First-principles data

DFT (LDA) predicts that C6H2Cl2Te4 (P2_1/c, No. 14) (remark: doubtful) has a density of states within about 0.4 eV of the Fermi level of 0.129 states/eV per atom.